Calculated properties

Crystal	Symmetry	Case	Method	Result
ordered Sc0.5In0.5N	R-3m, #166	+4.5% uniaxial strain along [1-100], other dimensions held	HSE06+D3(BJ)	calculated smallest direct gap 2.878 eV
Al2B4N5P	P3m1, #156	at 1.5 GPa	r²SCAN+D3(BJ)	lattice constant a 2.850 Å; lattice constant c 19.68 Å; density 2.378 g/cm³; mean distance to the nearest neighbour 1.657 Å; shortest distance from Al to its first shell of neighbours 1.647 Å; longest distance from Al to its first shell of neighbours 1.653 Å